{"compound": "YLuSi2O7", "space_group": "C2", "system": "at 3 GPa", "method": "PET-OMat-S (machine-learned potential)", "average volume per atom [Å³/atom]": 13}
{"compound": "CdHg3SeTe4Zn", "space_group": "No. 8", "system": "under biaxial strain of +2.4% in the (010) plane", "method": "Stillinger-Weber (force field)", "average volume per atom [Å³/atom]": 32}